DFT results

With DD-RSH-CAM, we obtain for a P(O) center in HfSiO4 (space group I4_1/amd, No. 141) (remark: an unsure finite-size correction; this method missed its lab check) a (5+/+) defect level above the top of the valence band of 3.97 eV and a (5+/+) defect level below the bottom of the conduction band of 4.89 eV.
With ωB97M-V//ωB97X-D3(BJ), we obtain for the SH⁺ + Nb(SH) + 2e⁻ fragmentation channel of gas-phase Nb(SH)2 under electron impact (remark: not checked against measurements) a thermochemical threshold at 0 K of 14.08 eV.
Calculations on wurtzite ZnO (stress-free, lowest unconstrained path found for polarization reversal in 48 formula units) with r2SCAN+rVV10 yield a V‡ per cation site of 23.88 Å^3, a c/a at the transition state of 1.599 and a theoretical electronic band gap (at the transition state) of 1.23 eV.
Calculations on the bond scission of adsorbed CH3C(O)CHC(O)CH2O that gives CH3C(O)CHC(O)CHO* and H* on copper (111) with rev-vdW-DF2 (remark: not checked against measurements) yield a reaction energy E_rxn, non-interacting separate adsorbates of 0.37 eV.